Computed values

WMo3Se7Te (Pm), neutral Mo vacancy (next to 6 Se), 24-atom cell; HSE06+D3(BJ) (remark: doubtful); net spin magnetic moment per cell: 0.500 μB; maximum atom-resolved spin moment: 0.139 μB
cryolite-type sodium hexafluoronickelate(III), Cl replacing F (site 2 of 3), 1/24 substitution; BEEF-vdW; net spin magnetic moment per cell: 3.999 μB; maximum atom-resolved spin moment: 0.778 μB
Mg4Zn3O7 (R-3m), In substituting for Zn (site 1 of 2), 16.7% In; PBEsol+D3(BJ) (remark: doubtful); net spin magnetic moment per cell: 0.152 μB; maximum atom-resolved spin moment: 0.053 μB
Al₄InAsSb₄ (R3m, #160), Mg replacing In, 1/4 substitution; SOGGA11 (remark: doubtful); net spin magnetic moment per cell: 0.121 μB; maximum atom-resolved spin moment: 0.010 μB
V₂NbTaO₆ (R3, #146), Mo replacing vanadium (site 1 of 2), 1/8 substitution; HISS; net spin magnetic moment per cell: 15 μB; maximum atom-resolved spin moment: 2.335 μB
VHf2NbO8 (Cmm2), neutral Hf vacancy (site 2 of 2), 24-atom cell; r2SCAN; net spin magnetic moment per cell: 0.000 μB; maximum atom-resolved spin moment: 0.000 μB
CsVS2O8 (P-3), neutral S interstitial, 36-atom cell; r2SCAN+D3(BJ); net spin magnetic moment per cell: 6 μB; maximum atom-resolved spin moment: 1.659 μB
Zn₃MgS₃Te (Pm, #6), Li replacing Zn (site 3 of 3), 16.7% Li-doped; BLYP (remark: doubtful); net spin magnetic moment per cell: 0.249 μB; maximum atom-resolved spin moment: 0.098 μB
ZnCoSr₂O₂Se₂ (Cm, #8), neutral native O interstitial, 32-atom supercell; PBEsol; net spin magnetic moment per cell: 0.000 μB; maximum atom-resolved spin moment: 1.968 μB
Cu₂Y₂O₅ (Pnma, #62), Li replacing Cu (4-fold site), 1/8 substitution; PBEsol; net spin magnetic moment per cell: 0.000 μB; maximum atom-resolved spin moment: 0.341 μB
Ti₃Si₅C₈ (Pm, #6), neutral C vacancy (site 6 of 8), 32-atom supercell; r2SCAN+D3(BJ)-ATM (remark: doubtful: the moment doesn't fit the electron count, so bands are partly filled on this k-mesh); net spin magnetic moment per cell: 1.25 μB; maximum atom-resolved spin moment: 0.208 μB
C40 moly disilicide, Gd replacing Mo, 1/9 substitution; r2SCAN (remark: doubtful); net spin magnetic moment per cell: 7.603 μB; maximum atom-resolved spin moment: 6.831 μB